Task: estimate the HSE06+D3(BJ) result for MoNb2TaS8 (Pmm2) (under 1.5 GPa pressure).
Answer: theoretical band-gap energy 0.00 eV